DFT-PBEsol gives an Ag_i center in monoclinic Ga2O3 (ground-state configuration along the migration path) (remark: not checked against measurements) an Ω_rel for q = +1 with E_F at the valence-band maximum of 17.1 Å^3 and a charge-state +1 relaxation volume, Fermi level pinned to the conduction band edge of 24.4 Å^3.
DFT-HSE06 gives an O_i center in β-Si3N4 (ground-state configuration along the migration path) (remark: a rival form or path lies close; not checked against measurements) an Ω_rel for q = -2 with E_F at the valence-band maximum of 3.8 Å^3 and a charge-state -2 relaxation volume, Fermi level pinned to the conduction band edge of -0.7 Å^3.
DFT-HSE06 gives the (Va_As–Va_B) defect complex in cubic BAs (ground-state configuration in each charge state) (remark: not checked against measurements) a relaxation volume in charge state 0 of -5.4 Å^3, a slope of the defect formation energy versus biaxial strain in the (001) plane (tensile positive) for charge state 0 of 74 meV/%, a strain derivative of the defect formation energy for uniaxial stress along [110] (tensile strain positive), charge state 0, minimum over defect orientations of 2 meV/% and a strain sensitivity of the defect formation energy under [110] uniaxial tensile stress, signed maximum over orientations (q = 0) of 71 meV/%.
DFT-r2SCAN predicts that interstitial F in Mo (Im-3m) has a relaxation volume in a 216-site supercell of 12.2 Å^3, a nearest defect atom–Mo distance of 2.04 Å and a net atomic charge of the F defect atom from Bader analysis of -0.82 e.